Calculated properties

crystal  symmetry  system  functional  remark  result
AuKS5  Ibam, No. 72  +1.2% [010]/[001] shear strain  PBE  -  energy relative to the unstrained cell 0.047 meV/atom; shear stress 0.052 GPa
CoSi  P6_3/mmc, No. 194  -  LDA  doubtful: it includes the strain energy of another functional's geometry  energy relative to the P213 structure 774.1 meV/atom
FeTiLa2O6  P4/mmm, No. 123  -  PBE+U  -  density of states within about 0.2 eV of the Fermi level 0.217 states/eV per atom; spin polarisation near the Fermi level -71.36 %
PbAg2GeS4  C2/m, No. 12  -  PBE  -  density of states within about 0.2 eV of the Fermi level 0.317 states/eV per atom
ordered Ba0.5Sr0.5TiO3  Amm2, No. 38  in the BaSrHf2O6 lattice  PBEsol  -  mean electron mass 1.10 electron masses
Ge2HfN4  Pm  +1.5% biaxial strain in the (010) plane  PBE  -  computed smallest direct gap 1.423 eV
MoTiBa2O6  P4/mmm, No. 123  -  RPBE  -  density of states within about 0.2 eV of the Fermi level 0.270 states/eV per atom
KLiSnN2  P-4m2  -  PBEsol+D3(BJ)  -  computed smallest direct gap 0.840 eV
WTiZnO6  Cm, No. 8  under uniaxial strain of +1% in the [100] direction  PET-OMat-S+D3(BJ) (machine-learned potential)  -  volume 12.0 Å³ per atom
Ag4SSe  Amm2  -  r2SCAN  doubtful: it relaxed to a cell whose proportions differ from the given one's by over 8%  energy of formation -0.12 eV per atom
CoFeMn  I4mm, No. 107  -  MEAM (force field)  without LO-TO splitting  top optical phonon 247 cm⁻¹
MoVP2I2  P-6m2  at 0.5 GPa  rev-vdW-DF2  doubtful  net moment 0.35 μB per atom